DFT results

Q: What does AM05 give for the Ni(La)× defect in tetragonal MgLa₂Ni₄Ge₃ (P4̄m2, #115) (30-atom supercell, referenced to the pure elements) (remark: doubtful: it includes the strain energy of another functional's geometry)?
A: The defect formation energy is 4.06 eV.

Task: estimate the DFT (PBEsol) result for the Geᵢ× defect in monoclinic ordered Sn₀.₁₂₅Ge₀.₈₇₅ (C2/m, #12) (germanium-rich, 32 atoms/cell).
Answer: defect formation energy 2.70 eV

Q: What does HSE06 hybrid DFT give for trigonal Ag₃CuAl₂ (P3m1, #156)?
A: The density of states within about 0.4 eV of the Fermi level is 0.249 states/eV per atom.

Task: estimate the DFT (PBEsol) result for cubic Ra₂LuMoO₆ (Fm3̄m, #225).
Answer: energy of formation -2.84 eV/atom